DFT results

DD-PBE0 predicts that chlorine substituting for oxygen in amorphous InGaZnO4 (in place of an O atom that was bonded to Ga at 1.89 and 1.89 Å and In at 2.20 Å, Fermi level at the bottom of the conduction band, with 1/2 Cl2 and 1/2 O2 as references) (remark: a learned potential made the glass; not checked against measurements; one site in one model) has a formation energy (charge +1) of 2.68 eV and a formation energy (charge -1) of 3.46 eV.
r2SCAN+rVV10//rev-vdW-DF2 gives TiBr adsorbed on Si-terminated C49-TiSi2(021) (axes a < c < b) (remark: the same calculation in rev-vdW-DF2 missed its lab check) a formation energy (against Ti(s), HBr(g) and H2(g)) of -2.92 eV.
r2SCAN+rVV10//rev-vdW-DF2 gives AlH(N(CH3)3) on Mo(110) (remark: the same calculation in rev-vdW-DF2 missed its lab check) a formation energy (against Al(s), CH4(g), NH3(g) and H2(g)) of 0.22 eV.
HSE06 predicts that H_i close to the Si(001)–Si4O5N2 boundary (0.9 Å into the Si from interface 1, bonded to 1 N at charge +1, bonded to 1 Si at charge -1, Fermi level at the VBM of Si, against H2 molecules) (remark: one site in one model; not checked against measurements) has a formation energy (charge -1) of 1.85 eV.
rev-vdW-DF2 gives the W(C2H5)F4 adsorbate on W(110) (remark: this method missed its lab check; some starts fell apart, so it may be short-lived) a formation energy (against W(s), CH4(g), HF(g) and H2(g)) of -2.92 eV.
RPBE//rev-vdW-DF2 gives CCHC adsorbed on Ru(0001) precovered with 3.9 CO per nm² (1.02 nm² cell) (remark: the same calculation in rev-vdW-DF2 missed its lab check on clean surfaces) a formation energy (against CH4(g) and H2(g)) of 4.64 eV and a change in adsorption energy from the clean surface (positive if weaker) of 0.34 eV.
optB88-vdW//rev-vdW-DF2 gives Rh(cod)Cp adsorbed on Rh(111) precovered with 1.3 (Cp) per nm² (1.57 nm² cell, cod: 1,5-cyclooctadiene) (remark: the same calculation in rev-vdW-DF2 missed its lab check on clean surfaces) a formation energy (against Rh(cod)Cp(g)) of -1.21 eV and a change in adsorption energy from the clean surface (positive if weaker) of 0.30 eV.
HSE06 predicts that interstitial H near the interface of SiO2 on Si0.75Ge0.25(001) strained to Si (0.4 Å into the amorphous SiO2 from interface 1, bonded to 1 Si at charge +1, bonded to 1 Si at charge -1, Fermi level at the VBM of Si0.75Ge0.25, against H2 molecules) (remark: one site in one model; includes a wider rearrangement of the stack; not checked against measurements) has a formation energy (charge -1) of 1.28 eV.
r2SCAN+rVV10//rev-vdW-DF2 predicts that CH3C(CH2)NCCHN(ads) on CoSi(100) with Co/Si termination (remark: the same calculation in rev-vdW-DF2 missed its lab check; the slab's lower magnetic state isn't used) has a formation energy (against CH4(g), NH3(g) and H2(g)) of 6.27 eV.
r2SCAN+rVV10//rev-vdW-DF2 predicts that SiHCl2 adsorbed on Ru/Si-terminated CsCl-type RuSi(110) (remark: the same calculation in rev-vdW-DF2 missed its lab check) has a formation energy (against HCl(g), SiH4(g) and H2(g)) of -3.28 eV.
RPBE//rev-vdW-DF2 predicts that CH3NC(CH3)O adsorbed on Ni(111) (remark: the same calculation in rev-vdW-DF2 missed its lab check) has a formation energy (against CH4(g), NH3(g), H2O(g) and H2(g)) of 3.81 eV.
r2SCAN+rVV10//rev-vdW-DF2 predicts that CH3CHCHN(CH2)CH2 adsorbed on Si-terminated NiSi2(111) (remark: the same calculation in rev-vdW-DF2 missed its lab check) has a formation energy (against CH4(g), NH3(g) and H2(g)) of 4.47 eV.
r²SCAN predicts that chlorine interstitial (Cl_i) in amorphous In-Zn oxide with In:Zn = 1:5 (at a site where it relaxes in charge state -1 to a chloride ion with Cl–Zn bond lengths of 2.38, 2.44 and 2.66 Å, Fermi level at the CBM, relative to ½Cl2) (remark: a learned potential made the glass; not checked against measurements; one site in one model; includes a lasting rearrangement of the glass) has a formation energy (charge -1) of -0.58 eV.
r2SCAN+rVV10//rev-vdW-DF2 gives SiH adsorbate on Si-terminated RhSi(011) with the MnP structure (lattice axes b < a < c) (remark: the same calculation in rev-vdW-DF2 missed its lab check) a formation energy (against SiH4(g) and H2(g)) of -0.62 eV.
RPBE//rev-vdW-DF2 gives SiBrI adsorbed on Si-terminated Mo3Si(110) (remark: the same calculation in rev-vdW-DF2 missed its lab check; some starts fell apart, so it may be short-lived) a formation energy (against HBr(g), SiH4(g), HI(g) and H2(g)) of -1.94 eV.
optB88-vdW//rev-vdW-DF2 predicts that SiCH3(ads) on CoSi2(111) with Si termination and a precoverage of 16.1 Si/nm² (lateral cell area: 1.12 nm²) (remark: the same calculation in rev-vdW-DF2 missed its lab check on clean surfaces) has a formation energy (against CH4(g), SiH4(g) and H2(g)) of 0.34 eV and a change in adsorption energy from the clean surface (positive if weaker) of 0.66 eV.
optB88-vdW//rev-vdW-DF2 gives AlH(CH3)2F adsorbed on the Al-terminated (110) surface of γ-TiAl (remark: the same calculation in rev-vdW-DF2 missed its lab check; some starts fell apart, so it may be short-lived) a formation energy (against Al(s), CH4(g), HF(g) and H2(g)) of -1.91 eV.
r2SCAN+rVV10//rev-vdW-DF2 predicts that CH2C(O)CO adsorbed on Cu(111) (remark: the same calculation in rev-vdW-DF2 missed its lab check) has a formation energy (against CH4(g), H2O(g) and H2(g)) of 5.66 eV.
HISS gives F_i in a-In-Ga-Zn-O (In:Ga:Zn = 3:2:1) (fluoride site at q = -1, F–In bond lengths 2.15 and 2.27 Å, Fermi level at the CBM, referenced to ½F2) (remark: a learned potential made the glass; not checked against measurements; one site in one model) a formation energy (charge -1) of -3.83 eV.
HSE06 predicts that oxygen vacancy near the interface of (1-100)-oriented GaN with SiO2 (interface 2, 4.3 Å into a-SiO2, site CN = 2 (Si), ε_F at VBM of GaN, μ set by the O2 molecule) (remark: one site in one model; not checked against measurements) has a formation energy (charge +1) of 3.38 eV and a formation energy (charge 0) of 5.21 eV.
optB88-vdW//rev-vdW-DF2 gives CH2CCHC* on Al-terminated θ-CuAl2(001) (remark: the same calculation in rev-vdW-DF2 missed its lab check; the surface itself rearranges) a formation energy (against CH4(g) and H2(g)) of 4.72 eV.
r2SCAN+rVV10//rev-vdW-DF2 gives CH2NH2 adspecies on the Si termination of NbSi2(10-12) (remark: the same calculation in rev-vdW-DF2 missed its lab check) a formation energy (against CH4(g), NH3(g) and H2(g)) of 0.15 eV.
optB88-vdW//rev-vdW-DF2 gives MoCl2 adsorbed on Si-terminated Mo5Si3(110) (remark: the same calculation in rev-vdW-DF2 missed its lab check) a formation energy (against Mo(s), HCl(g) and H2(g)) of -2.54 eV.
r²SCAN gives a Si vacancy near the interface of SiO2 on 4H-SiC(11-20) (0.7 Å into the 4H-SiC from interface 2, at a site bonded to 3 C + 1 O, Fermi level at the VBM of 4H-SiC, against Si) (remark: one site in one model; the defect moves or rebonds away from this site; probably a metastable form; not checked against measurements) a formation energy (charge -1) of 6.34 eV.